Calculations on ordered Ge0.75Sn0.25 (P21/m, monoclinic) with r2SCAN meta-GGA yield a smallest first-neighbour distance of tin of 2.586 Å and a maximum first-shell bond length around tin of 2.723 Å. Calculations on Sn2Ge3Si3 (Cm) with DFT (PBEsol) yield a smallest first-neighbour distance of tin of 2.569 Å and a maximum first-shell bond length around tin of 2.792 Å. Calculations on Ag3Cu3Sn2 (Pm) with DFT-LDA yield a smallest first-neighbour distance of tin of 2.697 Å and a maximum first-shell bond length around tin of 3.010 Å. With DFT (PBE), we obtain for ordered Ge2.5Sn0.5N4 (Pm, monoclinic) a smallest first-neighbour distance of tin of 1.980 Å and a maximum first-shell bond length around tin of 2.044 Å. With DFT (PBEsol), we obtain for GeSi3C3Sn (C2, monoclinic) a smallest first-neighbour distance of tin of 2.187 Å and a maximum first-shell bond length around tin of 2.485 Å. Calculations on ordered Sn0.5Ge0.5Te (C2/m, monoclinic) with r2SCAN meta-GGA yield a smallest first-neighbour distance of tin of 3.038 Å and a maximum first-shell bond length around tin of 3.255 Å. Calculations on ordered Sn0.75Ge0.25Se (Pm, monoclinic) with r²SCAN+rVV10 yield a smallest first-neighbour distance of tin of 2.732 Å and a maximum first-shell bond length around tin of 2.796 Å. Calculations on Sn3Cu2Ag10Sb (Pm, monoclinic) with r2SCAN meta-GGA yield a smallest first-neighbour distance of tin of 2.822 Å and a maximum first-shell bond length around tin of 3.086 Å. Calculations on ordered Sn0.5Si0.5O2 (Pc, monoclinic) with r2SCAN meta-GGA yield a smallest first-neighbour distance of tin of 1.920 Å and a maximum first-shell bond length around tin of 2.187 Å. Calculations on SnHfS2Se2 (P2/m, monoclinic) with PBE+D3(BJ) yield a smallest first-neighbour distance of tin of 2.592 Å and a maximum first-shell bond length around tin of 2.738 Å. Calculations on ordered Sn0.25Si0.75O2 (C2, monoclinic) with DFT (PBEsol) yield a smallest first-neighbour distance of tin of 1.940 Å and a maximum first-shell bond length around tin of 1.948 Å. With DFT (PBEsol), we obtain for Sn3GeSi2N8 (Pm) a smallest first-neighbour distance of tin of 1.989 Å and a maximum first-shell bond length around tin of 2.106 Å. With DFT (PBE), we obtain for Sn4SSeTe2 (P2/m, monoclinic) a smallest first-neighbour distance of tin of 2.968 Å and a maximum first-shell bond length around tin of 3.195 Å. With DFT (PBEsol), we obtain for Sn2Ge3Se2Te3 (Cm, monoclinic) a smallest first-neighbour distance of tin of 2.824 Å and a maximum first-shell bond length around tin of 3.208 Å. With rev-vdW-DF2, we obtain for ordered Sn0.25Ge0.75Se (Pm, monoclinic) a smallest first-neighbour distance of tin of 2.791 Å and a maximum first-shell bond length around tin of 2.804 Å. Calculations on Ag3Cu9Sn4 (Pm) with DFT (PBE) yield a smallest first-neighbour distance of tin of 2.684 Å and a maximum first-shell bond length around tin of 3.072 Å. With DFT (PBEsol), we obtain for Li2Ba2Cd3Sn3 (Cm) (remark: doubtful: the k-mesh, or the interpolation on it, may be too coarse) a smallest first-neighbour distance of tin of 2.689 Å and a maximum first-shell bond length around tin of 3.022 Å. With r2SCAN meta-GGA, we obtain for SnSi5C6 (C2) a smallest first-neighbour distance of tin of 2.112 Å and a maximum first-shell bond length around tin of 2.129 Å. Calculations on SnSi7C8 (Cm) with DFT (PBEsol) yield a smallest first-neighbour distance of tin of 2.084 Å and a maximum first-shell bond length around tin of 2.130 Å. With DFT (PBEsol), we obtain for SnIn6 (C2/m, monoclinic) a smallest first-neighbour distance of tin of 3.232 Å and a maximum first-shell bond length around tin of 3.435 Å. With r2SCAN meta-GGA, we obtain for ordered Sn0.3125Ge0.0625Si0.625 (P2, monoclinic) a smallest first-neighbour distance of tin of 2.565 Å and a maximum first-shell bond length around tin of 2.720 Å. With DFT (PBE), we obtain for ordered Sn0.125Si0.875 (Pm, monoclinic) a smallest first-neighbour distance of tin of 2.545 Å and a maximum first-shell bond length around tin of 2.594 Å. Calculations on SnBr4 (P21/c, monoclinic) with r²SCAN+D3(BJ) yield a smallest first-neighbour distance of tin of 2.453 Å and a maximum first-shell bond length around tin of 2.457 Å. Calculations on SnNa4O3 (Cc, monoclinic) with r2SCAN meta-GGA yield a smallest first-neighbour distance of tin of 2.028 Å and a maximum first-shell bond length around tin of 2.040 Å.